crystal & space group & method & mass per unit volume [g/cc] & E$_{coh}$ [eV per atom] & N(E$_F$) [per eV per atom] \\
\hline
Ag2ZnSnTe4 & I-42m & DFT-r2SCAN & 5.87 & 2.70 & 0.009 \\